Calculated properties

## amorphous phase of Ga2O3, reaction Ga-O + H2 → Ga-H + H-O of one molecule with one Ga-O bond, at one 1.78 Å bond picked for a low transition state and for a low product, with the attacked Ga bonded to 4 O, and the leaving O to 2 Ga at an angle of 140° to the bond, with the molecule beside it, before it reacts
r2SCAN+rVV10 results
remark: a learned potential made the glass
interatomic distance from the attacked Ga center to the leaving-group O: 1.79 angstrom
interatomic distance from the attacked Ga center to the attacking H of the reacting molecule: 2.46 angstrom
distance between the molecule's attacking and transferred hydrogen atoms: 0.76 angstrom
internuclear distance r from the migrating H to the leaving-group O: 2.01 angstrom